crystal	symmetry	case	theory	remark	result
AlN(101̄0) surface with one NH₂ bonded to each topmost Al atom and one H to each topmost N atom	-	reaction N-AlMe2* + NH2 → N-AlMe(CH2)* + NH3 (hydrogen abstraction by a radical; following N-H* + AlMe3 → N-AlMe2* + CH4; the grafted Al is bonded to one N and one NH2 of the surface), calculated in a cell of 0.93 square nanometers	HSE06-D3(BJ)//r2SCAN+rVV10	not checked against measurements	activation barrier (from the adsorbed state) 0.39 eV
amorphous InGaZnO_x (In/Ga/Zn molar ratio 3/2/1)	-	Ga atom (bonded to 4 O; 3.31 Å from the defect) at an O vacancy holding one H (charge -1; as H on metal; the missing O was bonded to 2 In, 1 Ga and 1 Zn; nearest metals Ga at 1.9 Å, Zn at 2.1 Å, In at 2.2 Å, In at 2.4 Å and In at 3.6 Å)	LAK on r2SCAN geometries	such values missed their lab check; a learned potential made the glass; it may ionize in a larger cell; metals trap two of the electrons, and in HSE06 such forms are almost never as stable as charge +1	quadrupole coupling C_Q of ⁷¹Ga 16.1 MHz
molybdenum disilicide	I4/mmm, No. 139	interstitial Re (Reᵢ) diffusion	PBEsol on r2SCAN geometries	not checked against measurements; may not be converged with the cell's size	solution energy at the highest saddle (against bulk Re) 8.97 eV
amorphous In-Ga oxide (In:Ga = 1:2)	-	Ga atom (bonded to 5 O; 3.50 Å from the defect) at an O vacancy holding one H (charge +1; as H on metal; the missing O was bonded to 2 In and 2 Ga; nearest metals Ga at 1.9 Å, In at 2.1 Å, In at 2.3 Å, Ga at 2.5 Å and Ga at 3.7 Å)	LAK on r2SCAN geometries	such values missed their lab check; a learned potential made the glass; the structure isn't a minimum in HSE06	quadrupole coupling C_Q of ⁷¹Ga -16.3 MHz